Calculated properties

Compound  Case  Theory  Remark  Size of the quadrupole coupling C_Q of ⁷¹Ga (highest of 7 sites where that is Ga) [MHz]  Scatter (1σ) of the size of the quadrupole coupling C_Q of ⁷¹Ga (over 7 sites where that is Ga) [MHz]
low-density amorphous InGaZnO<sub>4</sub> (5.24 g/cm³)  metal with a share of the trapped electrons at an O vacancy holding one H (charge -1; with two electrons trapped on metals)  LAK on r2SCAN geometries  such values missed their lab check; a learned potential made the glass; some sites may ionize in a larger cell; most sites are probably less stable than at charge +1  35.1  9.3